Compound	Case	Functional	Remark	Result
gas-phase protolysis MoHCp(CO)3 + HCl → MoCpCl(CO)3 + H2	-	transition-state theory with Eckart tunneling on r2SCAN-D4//ωB97X-D3(BJ)	the same calculation in ωB97M-V missed its lab check on rates	log10 rate constant (cm3 molecule-1 s-1, 100 °C, high-P limit) -32.0; log10 rate constant (cm3 molecule-1 s-1, 200 °C, high-P limit) -27.9; log10 rate constant (cm3 molecule-1 s-1, 300 °C, high-P limit) -25.2; log10 rate constant (cm3 molecule-1 s-1, 400 °C, high-P limit) -23.3
the gas-phase reaction Hf(MeCp)2(CH3)2 + HOSiH2OSiH2OH → Hf(OSiH2OSiH2OH)(MeCp)2(CH3) + CH4	path: direct proton transfer from the second OH; second reactant: a molecular model of a pair of neighbouring silanols; surface modeled: silica	transition-state theory with Eckart tunneling on r2SCAN-D4//ωB97X-D3(BJ)	not checked against measurements	log10 rate constant (cm3 molecule-1 s-1, 100 °C, high-P limit) -19.1; log10 rate constant (cm3 molecule-1 s-1, 200 °C, high-P limit) -18.9; log10 rate constant (cm3 molecule-1 s-1, 300 °C, high-P limit) -18.7; log10 rate constant (cm3 molecule-1 s-1, 400 °C, high-P limit) -18.6
gas-phase ligand exchange SiH2I2 + Al(N(CH3)2)3 → SiHI2N(CH3)2 + AlH(N(CH3)2)2	-	transition-state theory with Eckart tunneling on PBE0-D3(BJ)//ωB97X-D3(BJ)	not checked against measurements; part of the path wasn't followed, so the barrier may be higher; a far lower saddle may exist; overstated, as the saddle lies below the reactants	log10 rate constant (cm3 molecule-1 s-1, 100 °C, high-P limit) -14.0; log10 rate constant (cm3 molecule-1 s-1, 200 °C, high-P limit) -14.4; log10 rate constant (cm3 molecule-1 s-1, 300 °C, high-P limit) -14.6; log10 rate constant (cm3 molecule-1 s-1, 400 °C, high-P limit) -14.8
gas-phase addition reaction of RuOF<sub>4</sub> with H<sub>2</sub>S giving Ru(OH)(SH)F<sub>4</sub>	-	transition-state theory with Eckart tunneling on PBE0-D3(BJ)//ωB97X-D3(BJ)	not checked against measurements; spin-contaminated; needs a change of spin, so may be far slower; another path, which needs no crossing of spins, may set the rate; a far lower saddle may exist; may be far slower at low pressure	common logarithm of the limiting high-pressure second-order rate constant in cm³/(molecule·s) at 100 °C via the triplet pathway -21.0; common logarithm of the limiting high-pressure second-order rate constant in cm³/(molecule·s) at 200 °C via the triplet pathway -19.3; common logarithm of the limiting high-pressure second-order rate constant in cm³/(molecule·s) at 300 °C via the triplet pathway -18.1; common logarithm of the limiting high-pressure second-order rate constant in cm³/(molecule·s) at 400 °C via the triplet pathway -17.2